DFT results

With PBEsol+D3, we obtain for CaSr2SbBr2Cl (#123) a Debye temperature from elastic wave velocities of 232.2 K. With DFT (PBEsol), we obtain for the strontium palladium hydride Sr2PdH4 (#139) a Debye temperature from elastic wave velocities of 300.2 K. With DFT (PBEsol), we obtain for intermetallic HfTiZnGa (#119) a Debye temperature from elastic wave velocities of 321.2 K. With BLYP, we obtain for Bi2Ca2SrBaO (#107) a Debye temperature from elastic wave velocities of 207.9 K. With vdW-DF2, we obtain for the potassium beryllium phosphide KBeP (#187) a Debye temperature from elastic wave velocities of 481.4 K. With DFT (PBEsol), we obtain for the barium calcium silver silicide BaCaAg4Si4 (#65) a Debye temperature from elastic wave velocities of 328.3 K. With DFT (PBEsol), we obtain for InGa3S4Te2 (Cm) a Debye temperature from elastic wave velocities of 213.1 K and a ΔE_mix vs. I41md Ga2S2Te and I41md In2S2Te of 0.039 meV per atom. With DFT (PBEsol), we obtain for the scandium indium nitride Sc2InN3 (#11) a Debye temperature from elastic wave velocities of 674.1 K. With DFT (PBEsol), we obtain for intermetallic MgHfIrRh (#216) a Debye temperature from elastic wave velocities of 322.2 K. With PET-MAD-S 1.6 (machine-learned potential), we obtain for AgYSSe (#35) a Debye temperature from elastic wave velocities of 265.5 K. Calculations on the indium aluminum phosphide InAl4P5 (#44) with GFN1-xTB (tight binding) yield a Debye temperature from elastic wave velocities of 409.6 K. With MACE-MPA-0 (machine-learned potential), we obtain for Ba2AuP (R3m) a Debye temperature from elastic wave velocities of 125.3 K.